Simulation summary

GaLiNiBa (space group R3m) by DFT (r2SCAN) -> volume 22.6 Å^3/atom
beta-SrCN2 (space group R-3m), at 4 GPa by DFT (LDA) -> direction-averaged hole mass mh (harmonic mean) 0.816 m_0
AgZrGe2 (space group P4/nmm) by hybrid DFT (HSE06) -> ΔEf -0.42 eV/atom
B4N2AsP (space group Pm), at a pressure of 1.5 GPa by DFT (r2SCAN) -> a 4.806 Å, unit cell dimension b 2.924 Å, c 5.137 Å, calculated density 4.075 g/cc, mean nearest-neighbor separation 1.690 Å, smallest first-neighbour distance of arsenic 1.941 Å